[rev-vdW-DF2//r²SCAN+rVV10] ZrCl4 on H-terminated Si(110), all top-layer Si dangling bonds capped by H, coverage 0.80 per nm², intact (remark: not checked against measurements): adsorption energy E_ads (negative = exothermic) = -0.36 eV
[r²SCAN-D4/SMD//B3LYP-D4 with 12 explicit outer waters] formation of neutral [Cd(OH)2(H2O)4] and H⁺ from the [Cd(OH)(H2O)5]⁺ cation in water (remark: the same calculation in ωB97M-V/SMD missed its lab check; the method's mean absolute error on like measurements is 2.6 log units): acid dissociation exponent at 25 °C = 7.4